Task: estimate the PET-OMat-S (machine-learned potential) result for Se substituting for S (2-fold site) in stibnite Sb2S3 (Pnma) (1 in 24) (remark: doubtful: it includes the strain energy of another functional's geometry).
Answer: energy of substitution 0.02 eV

Q: What does DFT (LDA) give for Hf4SiN3 (P63/mmc)?
A: The electronic density of states near the Fermi level (within about 0.4 eV) is 0.361 states/eV per atom.

Task: estimate the DFT-PBEsol result for the (0001) surface of Au2Sb (P63/mmc) (8.6 Å film).
Answer: specific surface energy 1.22 J/m²

Q: What does DFT-PBEsol give for RbNaCdTeSe (Ama2)?
A: The directional harmonic mean hole mass ⟨1/mh*⟩⁻¹ is 0.451 m₀, the max. Γ phonon freq. (computed cell) is 214.7 cm⁻¹ and the ΔH_mix relative to RbNaCdTe2 (P2/m) and RbNaCdSe2 (P2/m) is 2.993 meV per atom.